tetragonal SrRhCuSb2 (P4/nmm, #129)
functional: r²SCAN
5p orbital population per Sb atom (occupied states): 3.8
Sb 5p-band center vs. EF (occupied states): -3.31 eV

cubic Cs2CuScBr6 (Fm-3m, #225)
functional: r2SCAN+rVV10
5p orbital population per Cs atom (occupied states): 6.0
VBM-referenced center of mass of the occupied Cs 5p partial DOS: -7.90 eV
3d orbital population per Cu atom (occupied states): 9.9
VBM-referenced center of mass of the occupied Cu 3d partial DOS: -0.56 eV
3d orbital population per Sc atom (occupied states): 1.6
4p orbital population per Br atom (occupied states): 5.6

TlAs4O6I (P6/mmm)
functional: r2SCAN+rVV10
6s orbital population per Tl atom (occupied states): 2.0
VBM-referenced center of mass of the occupied Tl 6s partial DOS: -3.29 eV
6p orbital population per Tl atom (occupied states): 0.5
VBM-referenced center of mass of the occupied Tl 6p partial DOS: -3.37 eV
4s orbital population per As atom (occupied states): 1.4
VBM-referenced center of mass of the occupied As 4s partial DOS: -7.99 eV

monoclinic C10H15N5O4 (P21, #4)
functional: r2SCAN+rVV10
2p orbital population per N atom (occupied states): 3.6
VBM-referenced center of mass of the occupied N 2p partial DOS: -4.61 eV

rhombohedral Li4HoEr3S8 (R-3m, #166)
functional: r²SCAN
5d orbital population per Ho atom (occupied states): 1.9
5d orbital population per Er atom (occupied states): 1.8
3p orbital population per S atom (occupied states): 4.9
VBM-referenced center of mass of the occupied S 3p partial DOS: -1.83 eV

triclinic Mg7ZnIn12 (P-1, #2)
functional: r²SCAN
3d orbital population per Zn atom (occupied states): 10
Zn 3d-band center vs. EF (occupied states): -7.68 eV
5s orbital population per In atom (occupied states): 1.4
In 5s-band center vs. EF (occupied states): -5.20 eV
5p orbital population per In atom (occupied states): 2.3
In 5p-band center vs. EF (occupied states): -2.90 eV

orthorhombic Y2ZnSnGe (Pmmn, #59)
functional: r²SCAN
5p orbital population per Sn atom (occupied states): 3.4
Sn 5p-band center vs. EF (occupied states): -2.23 eV
4s orbital population per Ge atom (occupied states): 1.4
Ge 4s-band center vs. EF (occupied states): -8.33 eV
4p orbital population per Ge atom (occupied states): 3.4
Ge 4p-band center vs. EF (occupied states): -1.90 eV

orthorhombic La2Ge3 (Immm, #71)
functional: r²SCAN
4p orbital population per Ge atom (occupied states): 2.7
Ge 4p-band center vs. EF (occupied states): -2.25 eV

monoclinic Tl3Ca2SbO6 (C2/m, #12)
functional: r²SCAN
6s orbital population per Tl atom (occupied states): 1.7
VBM-referenced center of mass of the occupied Tl 6s partial DOS: -3.82 eV
6p orbital population per Tl atom (occupied states): 0.8
VBM-referenced center of mass of the occupied Tl 6p partial DOS: -3.39 eV
5s orbital population per Sb atom (occupied states): 0.7
VBM-referenced center of mass of the occupied Sb 5s partial DOS: -7.53 eV

tetragonal Mg30ZnAlO32 (P4/mmm, #123)
functional: r²SCAN
3d orbital population per Zn atom (occupied states): 10
Zn 3d-band center vs. EF (occupied states): -9.55 eV
3p orbital population per Al atom (occupied states): 0.7
Al 3p-band center vs. EF (occupied states): -9.29 eV
2p orbital population per O atom (occupied states): 5.5
O 2p-band center vs. EF (occupied states): -7.51 eV

tetragonal YRu2Si2 (I4/mmm, #139)
functional: r²SCAN
4d orbital population per Y atom (occupied states): 1.9
Y 4d-band center vs. EF (occupied states): -2.73 eV
4d orbital population per Ru atom (occupied states): 7.6
Ru 4d-band center vs. EF (occupied states): -2.48 eV
3p orbital population per Si atom (occupied states): 2.8
Si 3p-band center vs. EF (occupied states): -3.56 eV

tetragonal UAu2Al2 (P4/nmm, #129)
functional: r²SCAN
6d orbital population per U atom (occupied states): 2.6
U 6d-band center vs. EF (occupied states): -2.52 eV
5f orbital population per U atom (occupied states): 3.0
U 5f-band center vs. EF (occupied states): -0.48 eV
5d orbital population per Au atom (occupied states): 9.5
Au 5d-band center vs. EF (occupied states): -5.54 eV

Ti4AgIn (Cmmm)
functional: r²SCAN
5p orbital population per In atom (occupied states): 2.7
In 5p-band center vs. EF (occupied states): -2.73 eV

monoclinic C12H8N2O6S (P21, #4)
functional: r2SCAN+rVV10
2p orbital population per C atom (occupied states): 2.8
VBM-referenced center of mass of the occupied C 2p partial DOS: -4.22 eV
1s orbital population per H atom (occupied states): 0.7
VBM-referenced center of mass of the occupied H 1s partial DOS: -5.19 eV
2p orbital population per O atom (occupied states): 4.5
VBM-referenced center of mass of the occupied O 2p partial DOS: -3.09 eV

lithium formate monohydrate (CH3LiO3)
functional: r2SCAN+rVV10
1s orbital population per H atom (occupied states): 0.5
VBM-referenced center of mass of the occupied H 1s partial DOS: -5.58 eV
2p orbital population per C atom (occupied states): 2.0
VBM-referenced center of mass of the occupied C 2p partial DOS: -5.21 eV
2p orbital population per O atom (occupied states): 4.9
VBM-referenced center of mass of the occupied O 2p partial DOS: -2.58 eV

monoclinic La4Co2Sn5 (C2/m, #12)
functional: r²SCAN
5d orbital population per La atom (occupied states): 2.2
La 5d-band center vs. EF (occupied states): -2.14 eV
4f orbital population per La atom (occupied states): 0.2
La 4f-band center vs. EF (occupied states): -1.51 eV
3d orbital population per Co atom (occupied states): 7.8
Co 3d-band center vs. EF (occupied states): -2.27 eV

Ca3LaFe4O12 (Pm)
functional: r2SCAN+U
2p orbital population per O atom (occupied states): 5.1
O 2p-band center vs. EF (occupied states): -2.97 eV

tetragonal U2Rh2Sn (P4/mbm, #127)
functional: r²SCAN
5s orbital population per Sn atom (occupied states): 1.3
Sn 5s-band center vs. EF (occupied states): -7.71 eV
5p orbital population per Sn atom (occupied states): 2.4
Sn 5p-band center vs. EF (occupied states): -2.92 eV

rhombohedral Rb5ErHfMo6O24 (R-3c, #167)
functional: r²SCAN
4d orbital population per Mo atom (occupied states): 3.4
VBM-referenced center of mass of the occupied Mo 4d partial DOS: -3.37 eV
2p orbital population per O atom (occupied states): 4.8
VBM-referenced center of mass of the occupied O 2p partial DOS: -1.72 eV

orthorhombic CsLaCdPo3 (Cmcm, #63)
functional: r2SCAN+rVV10
4d orbital population per Cd atom (occupied states): 10
VBM-referenced center of mass of the occupied Cd 4d partial DOS: -8.52 eV
6p orbital population per Po atom (occupied states): 4.8
VBM-referenced center of mass of the occupied Po 6p partial DOS: -1.51 eV

Mg3IrAg2In3 (P-62m)
functional: r²SCAN
5d orbital population per Ir atom (occupied states): 8.5
Ir 5d-band center vs. EF (occupied states): -2.38 eV
4d orbital population per Ag atom (occupied states): 9.8
Ag 4d-band center vs. EF (occupied states): -5.43 eV
5s orbital population per In atom (occupied states): 1.4
In 5s-band center vs. EF (occupied states): -5.78 eV

orthorhombic Cs2LiHgBr5 (Cmc21, #36)
functional: r2SCAN+rVV10
5p orbital population per Cs atom (occupied states): 6.0
VBM-referenced center of mass of the occupied Cs 5p partial DOS: -6.41 eV
5d orbital population per Hg atom (occupied states): 10
VBM-referenced center of mass of the occupied Hg 5d partial DOS: -5.31 eV
4p orbital population per Br atom (occupied states): 5.7
VBM-referenced center of mass of the occupied Br 4p partial DOS: -0.99 eV

orthorhombic Eu2BiVO6 (Cmc21, #36)
functional: r²SCAN
6p orbital population per Bi atom (occupied states): 1.4
VBM-referenced center of mass of the occupied Bi 6p partial DOS: -6.14 eV
3d orbital population per V atom (occupied states): 3.0
VBM-referenced center of mass of the occupied V 3d partial DOS: -6.01 eV
2p orbital population per O atom (occupied states): 4.8
VBM-referenced center of mass of the occupied O 2p partial DOS: -5.33 eV

tetragonal Ba2ZnF6 (I4/mmm, #139)
functional: r²SCAN
5p orbital population per Ba atom (occupied states): 5.9
VBM-referenced center of mass of the occupied Ba 5p partial DOS: -9.54 eV
3d orbital population per Zn atom (occupied states): 9.9
VBM-referenced center of mass of the occupied Zn 3d partial DOS: -3.19 eV
2p orbital population per F atom (occupied states): 5.8
VBM-referenced center of mass of the occupied F 2p partial DOS: -2.25 eV

monoclinic BaBe(AsO4)F (Cc, #9)
functional: r²SCAN
2p orbital population per O atom (occupied states): 5.0
VBM-referenced center of mass of the occupied O 2p partial DOS: -1.91 eV
2p orbital population per F atom (occupied states): 5.7
VBM-referenced center of mass of the occupied F 2p partial DOS: -2.61 eV

orthorhombic Cr5Rh6Pd (Immm, #71)
functional: r²SCAN
3d orbital population per Cr atom (occupied states): 4.9
Cr 3d-band center vs. EF (occupied states): -1.96 eV
4d orbital population per Rh atom (occupied states): 8.3
Rh 4d-band center vs. EF (occupied states): -2.77 eV
4d orbital population per Pd atom (occupied states): 9.2
Pd 4d-band center vs. EF (occupied states): -3.57 eV

La3IrSb (Pnma)
functional: r2SCAN+rVV10
5s orbital population per Sb atom (occupied states): 1.5
Sb 5s-band center vs. EF (occupied states): -9.20 eV
5p orbital population per Sb atom (occupied states): 3.7
Sb 5p-band center vs. EF (occupied states): -2.41 eV

tetragonal Fe2Co2NiIrAl2 (P-4m2, #115)
functional: r²SCAN
5d orbital population per Ir atom (occupied states): 8.2
Ir 5d-band center vs. EF (occupied states): -3.80 eV
3p orbital population per Al atom (occupied states): 2.7
Al 3p-band center vs. EF (occupied states): -4.34 eV

monoclinic YScIr (C2/m, #12)
functional: r²SCAN
4d orbital population per Y atom (occupied states): 2.0
Y 4d-band center vs. EF (occupied states): -2.11 eV
3d orbital population per Sc atom (occupied states): 1.8
Sc 3d-band center vs. EF (occupied states): -2.34 eV
5d orbital population per Ir atom (occupied states): 8.2
Ir 5d-band center vs. EF (occupied states): -2.81 eV

monoclinic Cr3Se4
functional: r²SCAN
3d orbital population per Cr atom (occupied states): 4.8
Cr 3d-band center vs. EF (occupied states): -2.73 eV
4p orbital population per Se atom (occupied states): 4.6
Se 4p-band center vs. EF (occupied states): -3.86 eV

CdPdH2F8 (C2/m)
functional: r2SCAN+rVV10
2p orbital population per F atom (occupied states): 5.6
VBM-referenced center of mass of the occupied F 2p partial DOS: -2.96 eV

tetragonal HfZr4Fe5 (P4/mmm, #123)
functional: r²SCAN
5d orbital population per Hf atom (occupied states): 3.1
Hf 5d-band center vs. EF (occupied states): -2.19 eV
4d orbital population per Zr atom (occupied states): 3.2
Zr 4d-band center vs. EF (occupied states): -2.11 eV
3d orbital population per Fe atom (occupied states): 6.9
Fe 3d-band center vs. EF (occupied states): -1.53 eV